DFT results

amorphous In-Zn oxide (In:Zn = 1:5), O atom (of a hydroxyl; neighbours Zn at 1.97 Å (which has 5 O), Zn at 2.03 Å (5 O), Zn at 2.10 Å (5 O); H at 0.969 Å; 0.97 Å from the defect) at interstitial H (charge +1; as a hydroxyl; nearest metals Zn at 2.4 Å, Zn at 2.5 Å, Zn at 2.6 Å, Zn at 2.6 Å and Zn at 2.7 Å), 1 eV broadening, energy scale calibrated to ZnO's measured peak | r2SCAN with half a core hole (remark: such values missed their lab check; a learned potential made the glass; includes a lasting rearrangement of the glass) | onset of the O K-edge absorption (where the cross-section reaches 0.25 Mb): 533.96 eV | centroid of the O K-edge absorption (over 528 to 548 eV): 540.33 eV | peak energy of the O K-edge absorption (the only peak): 539.0 eV
amorphous multicomponent oxide with In, Ga and Zn cations in a mole ratio of 2:1:2, O atom (neighbours Ga at 1.84 Å (which has 4 O), Zn at 1.87 Å (3 O), Zn at 1.91 Å (4 O); 3.33 Å from the defect) at an O vacancy (charge 0; the missing O was bonded to 2 In and 1 Zn; nearest metals In at 1.9 Å, Zn at 2.3 Å, Zn at 2.6 Å, In at 2.7 Å and Zn at 3.2 Å), smeared by 1 eV, energy axis anchored to the peak position measured for ZnO | LAK with a full core hole on r2SCAN geometries (remark: such values missed their lab check; a learned potential made the glass; it may ionize in a larger cell) | onset of the O K-edge absorption (where the cross-section reaches 0.25 Mb): 531.99 eV | centroid of the O K-edge absorption (over 528 to 548 eV): 538.84 eV | peak energy of the O K-edge absorption (1st of 3 peaks): 534.1 eV | peak energy of the O K-edge absorption (2nd of 3 peaks): 537.7 eV | peak energy of the O K-edge absorption (3rd of 3 peaks): 543.9 eV
amorphous In-Ga-Zn oxide (In:Ga:Zn = 3:2:1), O atom (neighbours Ga at 1.94 Å (which has 5 O), Zn at 1.94 Å (4 O), In at 2.03 Å (5 O)), defect-free, quenched sample 3, 1 eV broadening, energy scale calibrated to ZnO's measured peak | LAK with a full core hole on r2SCAN geometries (remark: such values missed their lab check; a learned potential made the glass) | onset of the O K-edge absorption (where the cross-section reaches 0.25 Mb): 531.44 eV | centroid of the O K-edge absorption (over 528 to 548 eV): 538.77 eV | peak energy of the O K-edge absorption (1st of 2 peaks): 534.2 eV | peak energy of the O K-edge absorption (2nd of 2 peaks): 536.6 eV
amorphous gallium-zinc oxide (2:1 Ga:Zn), O atom (of a hydroxyl; neighbours Ga at 1.86 Å (which has 4 O), Zn at 1.93 Å (4 O); H at 1.001 Å; 1.0 Å from the defect) at interstitial H (charge +1; as a hydroxyl; nearest metals Zn at 2.3 Å, Ga at 2.4 Å, Zn at 2.6 Å, Zn at 2.8 Å and Ga at 3.1 Å), smeared by 1 eV, energy axis anchored to the peak position measured for ZnO | LAK with a full core hole on r2SCAN geometries (remark: such values missed their lab check; a learned potential made the glass) | onset of the O K-edge absorption (where the cross-section reaches 0.25 Mb): 533.95 eV | centroid of the O K-edge absorption (over 528 to 548 eV): 539.86 eV | peak energy of the O K-edge absorption (1st of 2 peaks): 540.0 eV | peak energy of the O K-edge absorption (2nd of 2 peaks): 546.5 eV
amorphous indium-gallium oxide (1:5 In:Ga), mean spectrum of 8 random O atoms, defect-free, melt-quenched sample 6, broadened by 1 eV, energy scale aligned to the experimental peak of ZnO | r2SCAN with a full core hole (remark: such values missed their lab check; a learned potential made the glass) | onset of the O K-edge absorption (where the cross-section reaches 0.25 Mb): 532.70 eV | centroid of the O K-edge absorption (over 528 to 548 eV): 538.70 eV | peak energy of the O K-edge absorption (the only peak): 534.6 eV
amorphous indium-gallium oxide (2:1 In:Ga), O atom (neighbours In at 2.11 Å (which has 6 O), In at 2.13 Å (5 O), In at 2.23 Å (5 O), In at 2.25 Å (6 O)), defect-free, melt-quenched sample 5, broadened by 1 eV, energy scale aligned to the experimental peak of ZnO | r2SCAN with half a core hole (remark: such values missed their lab check; a learned potential made the glass) | onset of the O K-edge absorption (where the cross-section reaches 0.25 Mb): 531.53 eV | centroid of the O K-edge absorption (over 528 to 548 eV): 538.66 eV | peak energy of the O K-edge absorption (1st of 2 peaks): 533.4 eV | peak energy of the O K-edge absorption (2nd of 2 peaks): 539.6 eV
amorphous multicomponent oxide with In, Ga and Zn cations in a mole ratio of 1:3:6, O atom (neighbours Zn at 1.92 Å (which has 4 O), Zn at 2.03 Å (5 O), Zn at 2.08 Å (4 O), In at 2.24 Å (6 O)), defect-free, melt-quenched sample 5, broadened by 1 eV, energy scale aligned to the experimental peak of ZnO | r2SCAN with half a core hole (remark: such values missed their lab check; a learned potential made the glass) | onset of the O K-edge absorption (where the cross-section reaches 0.25 Mb): 531.64 eV | centroid of the O K-edge absorption (over 528 to 548 eV): 538.53 eV | peak energy of the O K-edge absorption (1st of 2 peaks): 533.9 eV | peak energy of the O K-edge absorption (2nd of 2 peaks): 537.9 eV
amorphous multicomponent oxide with In, Ga and Zn cations in a mole ratio of 1:3:2, O atom (neighbours Ga at 1.80 Å (which has 4 O), Zn at 1.87 Å (4 O), Zn at 1.99 Å (3 O)), defect-free, melt-quenched sample 8, broadened by 1 eV, energy scale aligned to the experimental peak of ZnO | r2SCAN with half a core hole (remark: such values missed their lab check; a learned potential made the glass) | onset of the O K-edge absorption (where the cross-section reaches 0.25 Mb): 532.48 eV | centroid of the O K-edge absorption (over 528 to 548 eV): 539.07 eV | peak energy of the O K-edge absorption (1st of 3 peaks): 535.1 eV | peak energy of the O K-edge absorption (2nd of 3 peaks): 537.2 eV | peak energy of the O K-edge absorption (3rd of 3 peaks): 544.6 eV